First-principles data

Pd6Ag2Ge (palladium silver germanide) (space group P-62m), neutral V_Ag, 27-atom supercell; r²SCAN; density of states within about 0.4 eV of the Fermi energy 0.546 states/eV per atom
Zn-In-Ga compound ZnInGa3 (space group P1); r2SCAN+SOC; density of states within about 0.4 eV of the Fermi energy 0.331 states/eV per atom
Pd5CdP (palladium cadmium phosphide) (space group P4/mmm), neutral Pd_Cd, 28-atom supercell; r²SCAN; density of states within about 0.4 eV of the Fermi energy 0.456 states/eV per atom
TaPt3Se8 (tantalum platinum selenide) (space group P-3m1), Cl_Se (site 2 of 4), substituted fraction x = 1/24; HISS; density of states within about 0.4 eV of the Fermi energy 0.268 states/eV per atom